{"compound": "XeF₂ adsorbed on amine-functionalized monoclinic HfO₂(001) with bridging NH₂ and bridging OH at 3.8 and 3.8 per nm², respectively", "system": "molecular adsorbate, areal density 0.95 nm⁻²", "method": "r²SCAN+rVV10", "remark": "the surface is metastable, as it has a lower form; at best metastable, as a reacted form is lower in r2SCAN+rVV10", "deformation energy of the surface [eV]": 0.14, "deformation energy of the adsorbate [eV]": 0.03, "interaction energy of the deformed adsorbate and surface [eV]": -0.80, "nonlocal dispersion term of the adsorption energy [eV]": -0.28, "zero-point energy change on adsorption [eV]": 0.01, "highest harmonic wavenumber of the adsorbate [cm-1]": 530}
{"compound": "CH₄ adsorption complex on hydroxylated α-Al₂O₃(0001) (5.1 terminal OH/nm², 5.1 bridging OH/nm²)", "system": "molecular adsorbate, areal density 0.73 nm⁻²", "method": "r²SCAN+rVV10", "deformation energy of the surface [eV]": 0.00, "deformation energy of the adsorbate [eV]": 0.00, "interaction energy of the deformed adsorbate and surface [eV]": -0.16, "nonlocal dispersion term of the adsorption energy [eV]": -0.08, "zero-point energy change on adsorption [eV]": 0.03, "highest harmonic wavenumber of the adsorbate [cm-1]": 3131}
{"compound": "SiH2I2 adsorbed on bare Ni(111)", "system": "coverage 1.20 per nm², intact", "method": "r²SCAN+rVV10", "remark": "at best metastable, as a reacted form is lower in r2SCAN+rVV10", "deformation energy of the surface [eV]": 0.07, "deformation energy of the adsorbate [eV]": 0.15, "interaction energy of the deformed adsorbate and surface [eV]": -1.42, "nonlocal dispersion term of the adsorption energy [eV]": -0.66, "zero-point energy change on adsorption [eV]": -0.04, "highest harmonic wavenumber of the adsorbate [cm-1]": 2224}
{"compound": "Ti(NMe2)4 adsorbed on GaN(0001), with OH on three in four of the top Ga atoms and H2O on the rest", "system": "coverage 0.95 per nm², intact", "method": "r²SCAN+rVV10", "remark": "the slab has an unscreened polarization field; the surface is metastable, as it has a lower form; at best metastable, as a reacted form is lower in r2SCAN+rVV10", "deformation energy of the surface [eV]": 0.06, "deformation energy of the adsorbate [eV]": 0.15, "interaction energy of the deformed adsorbate and surface [eV]": -0.99, "nonlocal dispersion term of the adsorption energy [eV]": -0.61}
{"compound": "EtSH adsorbed on bare tetragonal W2N(001), of the β-Mo2N type", "system": "molecular adsorbate, areal density 0.68 nm⁻²", "method": "r²SCAN+rVV10", "remark": "the surface is metastable, as it has a lower form; at best metastable, as a reacted form is lower in r2SCAN+rVV10", "deformation energy of the surface [eV]": 0.14, "deformation energy of the adsorbate [eV]": 0.04, "interaction energy of the deformed adsorbate and surface [eV]": -1.82, "nonlocal dispersion term of the adsorption energy [eV]": -0.40}
{"compound": "α-cristobalite SiO₂(101) with 4.9 F per nm² and adsorbed Si₂H₆", "system": "molecular adsorbate, areal density 0.61 nm⁻²", "method": "r²SCAN+rVV10", "deformation energy of the surface [eV]": 0.00, "deformation energy of the adsorbate [eV]": 0.01, "interaction energy of the deformed adsorbate and surface [eV]": -0.32, "nonlocal dispersion term of the adsorption energy [eV]": -0.20}
{"compound": "N₂/β-Si₃N₄(0001) (clean surface)", "system": "molecular adsorbate, areal density 0.67 nm⁻²", "method": "r²SCAN+rVV10", "remark": "the surface is metastable, as it has a lower form", "deformation energy of the surface [eV]": 0.09, "deformation energy of the adsorbate [eV]": 0.00, "interaction energy of the deformed adsorbate and surface [eV]": -0.71, "nonlocal dispersion term of the adsorption energy [eV]": -0.13, "zero-point energy change on adsorption [eV]": 0.06, "highest harmonic wavenumber of the adsorbate [cm-1]": 2401}
{"compound": "acetylacetone (enol) adsorbed on bare InAs(110)", "system": "coverage 0.64 per nm², intact", "method": "r²SCAN+rVV10", "deformation energy of the surface [eV]": 0.07, "deformation energy of the adsorbate [eV]": 0.05, "interaction energy of the deformed adsorbate and surface [eV]": -1.17, "nonlocal dispersion term of the adsorption energy [eV]": -0.36}
{"compound": "NH2 adsorbed on Cu(100), with half a layer of Cl in fourfold hollows (c(2×2))", "system": "coverage 0.99 per nm², intact", "method": "r²SCAN+rVV10", "remark": "a bond of the surface opens", "deformation energy of the surface [eV]": 1.42, "deformation energy of the adsorbate [eV]": 0.03, "interaction energy of the deformed adsorbate and surface [eV]": -2.57, "nonlocal dispersion term of the adsorption energy [eV]": -0.20, "zero-point energy change on adsorption [eV]": 0.20, "highest harmonic wavenumber of the adsorbate [cm-1]": 3561}
{"compound": "W(CO)₆(ads) on freestanding ML-WS₂", "system": "molecular adsorbate, areal density 0.72 nm⁻²", "method": "r²SCAN+rVV10", "deformation energy of the surface [eV]": 0.00, "deformation energy of the adsorbate [eV]": 0.01, "interaction energy of the deformed adsorbate and surface [eV]": -0.38, "nonlocal dispersion term of the adsorption energy [eV]": -0.33}
{"compound": "WOCl4 adsorbed on TiN(111), with a full layer of NH in the places of the next N", "system": "coverage 1.08 per nm², intact", "method": "r²SCAN+rVV10", "remark": "an idealized termination", "deformation energy of the surface [eV]": 0.11, "deformation energy of the adsorbate [eV]": 0.22, "interaction energy of the deformed adsorbate and surface [eV]": -2.49, "nonlocal dispersion term of the adsorption energy [eV]": -0.48, "zero-point energy change on adsorption [eV]": 0.00, "highest harmonic wavenumber of the adsorbate [cm-1]": 1067}
{"compound": "Hf(OiPr)4 adsorbed on Si0.5Ge0.5(100)-(2×1), with one H on each dimer atom", "system": "coverage 0.41 per nm², intact", "method": "r²SCAN+rVV10", "remark": "one random arrangement of the alloy; at best metastable, as a reacted form is lower in r2SCAN+rVV10", "deformation energy of the surface [eV]": 0.01, "deformation energy of the adsorbate [eV]": 0.03, "interaction energy of the deformed adsorbate and surface [eV]": -0.83, "nonlocal dispersion term of the adsorption energy [eV]": -0.64}
{"compound": "CHF₃ on the bare InP(110) surface", "system": "molecular adsorbate, areal density 0.68 nm⁻²", "method": "r²SCAN+rVV10", "deformation energy of the surface [eV]": 0.01, "deformation energy of the adsorbate [eV]": 0.02, "interaction energy of the deformed adsorbate and surface [eV]": -0.39, "nonlocal dispersion term of the adsorption energy [eV]": -0.15, "zero-point energy change on adsorption [eV]": 0.01, "highest harmonic wavenumber of the adsorbate [cm-1]": 3117}
{"compound": "trimethylindium molecule adsorbed on the bare (100) surface of TiC", "system": "molecular adsorbate, areal density 0.82 nm⁻²", "method": "r²SCAN+rVV10", "remark": "at best metastable, as a reacted form is lower in r2SCAN+rVV10", "deformation energy of the surface [eV]": 0.08, "deformation energy of the adsorbate [eV]": 0.42, "interaction energy of the deformed adsorbate and surface [eV]": -1.96, "nonlocal dispersion term of the adsorption energy [eV]": -0.52}
{"compound": "CoCp2 adsorbed on chlorinated rutile TiO2(110), with 2.6 terminal Cl and 2.6 bridging Cl per nm²", "system": "coverage 0.87 per nm², intact", "method": "r²SCAN+rVV10", "remark": "a self-trapped state could be lower; the gap nearly closes, so it's sensitive to the cell and method", "deformation energy of the surface [eV]": 0.68, "deformation energy of the adsorbate [eV]": 0.29, "interaction energy of the deformed adsorbate and surface [eV]": -3.15, "nonlocal dispersion term of the adsorption energy [eV]": -0.60}
{"compound": "WF₆ on the bare ZrN(100) surface", "system": "molecular adsorbate, areal density 0.73 nm⁻²", "method": "r²SCAN+rVV10", "deformation energy of the surface [eV]": 0.91, "deformation energy of the adsorbate [eV]": 5.74, "interaction energy of the deformed adsorbate and surface [eV]": -11.88, "nonlocal dispersion term of the adsorption energy [eV]": -0.49}